Q: What does transition-state theory on optB88-vdW//r2SCAN+rVV10 (no better than guessing on published processes) give for the initial uptake of (benzene)(1,3-cyclohexadiene)ruthenium after the inhibitor acetylacetone (enol) (100 Pa; a layer with a one-molecule gap in each cell wherever it stays) on bare TiN(100) versus amorphous SiO2 with 4.1 OH per nm² (precursor at 10 Pa) (remark: r2SCAN+rVV10 missed its lab check on sticking probabilities; first steps on ideal surfaces, not a film's selectivity; one patch of a glass that a learned potential made; the limits are for a further step that takes 1 s or no time; the slab has a lower form; this approach missed its lab check on selectivity; uptake on SiO2 may be too low; uptake on TiN(100) is rough)?
A: The lower limit of log10 of the uptake rate on TiN(100) over that on SiO2 (150 °C) is -20.1, the lower limit of log10 of the uptake rate on TiN(100) over that on SiO2 (250 °C) is -18.9, the lower limit of log10 of the uptake rate on TiN(100) over that on SiO2 (350 °C) is -17.8, the upper limit of log10 of the uptake rate on TiN(100) over that on SiO2 (150 °C) is -13.7, the upper limit of log10 of the uptake rate on TiN(100) over that on SiO2 (250 °C) is -8.4 and the upper limit of log10 of the uptake rate on TiN(100) over that on SiO2 (350 °C) is -4.8.